MnCo5Al6 intermetallic (Cmmm, No. 65) by r²SCAN → density 6.03 g/cc, E_hull (compound itself excluded from the hull) 33 meV per atom, cohesive energy Ec 4.50 eV/atom, density of states at the Fermi level 0.24 per eV per atom
PdAuBe2 intermetallic (Fm-3m, No. 225) by r²SCAN → density 11.18 g/cc, E_hull (compound itself excluded from the hull) 15 meV per atom, cohesive energy Ec 4.12 eV/atom, density of states at the Fermi level 0.30 per eV per atom
La4CuGaP2F2 (P6_3/mmc, No. 194) by r²SCAN → density 5.72 g/cc, E_hull (compound itself excluded from the hull) 16 meV per atom, cohesive energy Ec 5.18 eV/atom, density of states at the Fermi level 0.62 per eV per atom
SrZnPbAs2 (strontium zinc lead arsenide) (R-3m, No. 166) by rev-vdW-DF2 → density 6.42 g/cc, E_hull (compound itself excluded from the hull) 1 meV per atom
Ta18N17 (tantalum nitride) (P-6m2, No. 187) by r²SCAN → density 14.98 g/cc, E_hull (compound itself excluded from the hull) 106 meV per atom, cohesive energy Ec 7.64 eV/atom, density of states at the Fermi level 0.20 per eV per atom
AlSiAsO6 (P4_2nm, No. 102) by r²SCAN → density 4.90 g/cc, E_hull (compound itself excluded from the hull) 62 meV per atom, cohesive energy Ec 5.53 eV/atom
In32As2Te15S31 (Cm), no spin by HSEsol → density 4.43 g/cc
CuTe (copper telluride) (R3m, No. 160), no spin by r²SCAN → density 6.55 g/cc, cohesive energy Ec 3.14 eV/atom, density of states at the Fermi level 0.54 per eV per atom; vs measured: CuTe (Pmmn): cohesive energy = 578 kJ/mol (heats of formation); CuTe (orthorhombic, Pmmn): density = 7.09 g/cm³ (298 K)